Calculated properties

Q: What does r2SCAN+U give for CoF3 (I4/mcm)?
A: The crystal density is 3.49 g/cm3.
When CoF3 (hexagonal, R-3c) is measured, the density is 3.88 g/cm³.

Q: What does r2SCAN give for Cu2InS3 (Fdd2)?
A: The Cu 3d orbital occupancy per atom is 9.6, the E_F-referenced center of mass of the occupied Cu 3d partial DOS is -2.19 eV, the In 5s orbital occupancy per atom is 1.0, the E_F-referenced center of mass of the occupied In 5s partial DOS is -6.86 eV, the In 5p orbital occupancy per atom is 1.5 and the S 3p orbital occupancy per atom is 4.8.